DFT results

PBE0-D3(BJ)/SMD//B3LYP-D4 predicts that the reaction of HF with Al(OH)$_2$(H$_2$O)–SbH$_2$ (model compound for AlSb) that cleaves the Al–Sb linkage in aqueous solution (1 M etchant, 3 more waters treated explicitly, bond from the metal to the incoming group forms first) (remark: this method missed its lab check; the metal has fewer neighbors than in many solids, so may react far more easily than its film; the metal may hold too few waters; ωB97M-V's barriers on metals are below measured ones) has a ΔG‡ at 25 °C (maximum rise in G from the reactants or any prior minimum) of 41.9 kJ/mol and a log10 of the reaction rate per bond in 1/s from the Eyring equation at 25 °C with 1 M etchant of 5.4.